Crystal  Space group  Functional  Result
Li2ScGaBr6  R3  r2SCAN+rVV10 shifted to the HSE06 gap  refractive index at long wavelengths 2.03; electronic permittivity 4.14; refractive index at 589 nm 2.13; birefringence at long wavelengths 0.002; birefringence at 589 nm 0.005; Abbe number 12
NbPSe  Immm  r2SCAN  states at the Fermi level 0.35 per eV per atom
Sc4Ir7Ge6  Im-3m  r2SCAN  elastic constant (C11) 346 GPa; elastic constant (C12) 117 GPa; elastic constant (C44) 111 GPa
Ba2CaC6O6N6  R-3  r2SCAN  mean electron effective mass 3.30 m_e
Ca2TiVO6  P21/m  r2SCAN+U  distance to the next valence band of its spin 1.50 eV
Ca4Ag2Ga  R-3m  r2SCAN  states at the Fermi level 0.58 per eV per atom
Ni5O8  R-3m  r2SCAN+U  calculated least direct gap 1.36 eV
CuMg2F6  Cmce  HSE06  sizes of the largest moments within atomic spheres (Cu) 0.82 μB